Calculated properties

Q: What does r2SCAN meta-GGA give for a (001)-oriented surface of GeSiTi [C2/c] (10.7 Å thick) (remark: doubtful: it includes the strain energy of another functional's geometry)?
A: The γ_surf is 1.75 J/m².

Q: What does SCAN give for Ga2ScInN4 [Pmmm]?
A: The near-Fermi-level density of states (DOS, window half-width ≈ 0.4 eV) is 0.043 states/eV per atom.

Task: estimate the SevenNet-l3i5 (machine-learned potential) result for BeCuIrLi [F-43m].
Answer: longitudinal sound velocity vl (polycrystalline) 5.130 km s⁻¹, S-wave velocity of the polycrystalline material 2.364 km s⁻¹ and θD^el 356.5 K

Q: What does DFT (PBEsol) give for a neutral missing Sn atom (next to 4 Ge) in Ge5SiSn2 [P3m1] (supercell size: 32 atoms, reference: pure elements)?
A: The formation enthalpy is 2.02 eV.

Q: What does DFT (PBE) give for the (100) surface of Li2AgAlN2 [Pmn21] (6.4 Å film) (remark: doubtful: the cells may differ in a second way, such as a distortion that only some of them made, so their differences needn't come from the stated change)?
A: The theoretical minimum direct band gap is 1.178 eV.

Q: What does DFT (PBE) give for As3In6P2Sb [Cm]?
A: The atomic volume is 29.6 Å^3/atom.

Task: estimate the r2SCAN meta-GGA result for a (010)-oriented surface of PbS2Sn [Amm2] (6.1 Å thick).
Answer: average nearest-neighbour interatomic distance 2.543 Å, distance between the top and bottom atomic planes of the slab 3.962 Å and shortest interatomic contact 2.361 Å

Task: estimate the PET-OMAD-S+D3(BJ) (machine-learned potential) result for SnGeSe4 [C2/m].
Answer: modulus of rigidity (Hill average) 17.26 GPa, aggregate Young's modulus Y (VRH) 46.25 GPa and polycrystalline Poisson's ratio ν (Hill average) 0.340